{"compound": "free-standing (011) slab of monoclinic (P21/c) HfO2 with 8 cation layers", "system": "3 HF adsorbed on each surface per 37 Å² cell", "method": "r²SCAN+rVV10", "remark": "not checked against measurements", "mean bond length of OH bound to 3 cations (at the surface) [Å]": 2.26, "mean Bader charge of OH bound to 3 cations (at the surface) [e]": -0.68, "mean bond length of H2O bound to 1 cation (at the surface) [Å]": 2.28, "mean Bader charge of H2O bound to 1 cation (at the surface) [e]": 0.06}